Calculated properties

formula	space group	case	method	remark	result
orthorhombic LaAu2	Imma, #74	-	r2SCAN+D3(BJ)+SOC	-	calculated bandgap 0.00 eV
trigonal La2Au6Al (11-20)	P-3m1, #164	6.3 Å thick layer	r2SCAN+SOC	-	average DOS within approximately ±0.2 eV of the Fermi level 0.479 states/eV per atom
monoclinic LiFeAl2O6	C2/m, #12	-	GW (G0W0@r2SCAN)	not the ground state	calculated bandgap 2.71 eV
Ba2RuAlO6	Fm-3m	-	DFT (LDA)	not the ground state	average DOS within approximately ±0.4 eV of the Fermi level 0.421 states/eV per atom; spin polarization near the Fermi level 5.35 %; maximum spin magnetic moment on a single atom 0.999 μB
rhombohedral ordered Si0.5Ge0.25Sn0.25	R3m, #160	Sb-for-Sn substitution (Sb_Sn) (site 1 of 2), 1 out of 8	vdW-DF2	-	calculated HOMO-LUMO energy gap ΔE_HL 0.000 eV
monoclinic Sc6GeS5	C2/m, #12	-	HSE12s	-	average DOS within approximately ±0.4 eV of the Fermi level 0.368 states/eV per atom
orthorhombic V2TiO5	Cmcm, #63	-	DFT-r2SCAN	-	net spin moment 0.50 μ_B/atom
MgCd2Se2Te	P3m1	(11-20) surface, 8.7 Å film	rMS-RPBEl	-	valence band maximum below the vacuum level 5.57 eV
rhombohedral MgHf2C	R-3m, #166	Si-for-C substitution (Si_C), 1 out of 13	DFT-r2SCAN	-	average DOS within approximately ±0.4 eV of the Fermi level 0.431 states/eV per atom
orthorhombic K2TiF5	Immm, #71	-	SevenNet-0 (machine-learned potential)	-	arithmetic mean of the Voigt and Reuss shear moduli 15.35 GPa; isotropic Young's modulus in the Voigt–Reuss–Hill (VRH) scheme 40.46 GPa; Voigt-Reuss-Hill Poisson ratio ν_VRH 0.318; longitudinal wave speed c_L in a polycrystal 4.716 km/s; S-wave velocity of the polycrystalline material 2.437 km/s; Θ_D (elastic) 311.4 K
orthorhombic TlAgSnFCl5	Imm2, #44	-	PET-MAD-S 1.6 (machine-learned potential)	doubtful: the cell and its end members may not have kept one structure	mixing enthalpy with respect to I4mm Tl2SnFCl5 and I4mm Ag2SnFCl5 -0.216 meV/atom
trigonal SnGeSi4	P-3m1, #164	Ga-for-Sn substitution (Ga_Sn), 1 out of 6	DFT-PBEsol	-	average DOS within approximately ±0.4 eV of the Fermi level 0.108 states/eV per atom